Sr₂Au in Pnnm | optB88-vdW | density of electronic states g(E) within roughly 0.2 eV on either side of the Fermi level 0.585 states/eV per atom
Sr₂Rh₂GeSi in P4mm, neutral vacancy on the Sr sublattice (next to 4 Rh and 4 Si), 24-atom host supercell | r²SCAN | mean outward displacement of first-shell atoms from the defect site -0.001 Å | displacement d_max of the most displaced host atom 0.051 Å
GeSi8C in R3m | PET-MAD-S 1.6 (machine-learned potential) | frequency of the lowest Γ-point optical mode (negative values denote imaginary frequencies) 75.20 cm⁻¹
Ga2PSb in Cm, (010) surface, 10.2 Å film | r2SCAN+D3(BJ) | ionization energy 5.1 eV
Ba₃SnCl₂ (100) in Immm, thickness t = 9.5 Å | PET-OMat-S (machine-learned potential) | surface energy σ 0.4 J/m^2
Sn₃S₅Se in P31m, isolated sheet, layer number N = 1 | HSE06+BSE | E_b^exc of the direct-exciton ground state 0.838 eV
ZrMo₂SiC₄ (112̄0) in P3m1, thickness t = 6.8 Å | r²SCAN | mean nearest-neighbor separation 1.932 Å | film thickness (nucleus to nucleus) 5.504 Å | shortest interatomic distance 1.785 Å
Ge₂Sb₄STe₇ in Cm, neutral S-on-Ge antisite defect (6-fold site), 42-atom host supercell | HISS+SOC | theoretical energy of the lowest unoccupied state relative to the highest occupied state 0.115 eV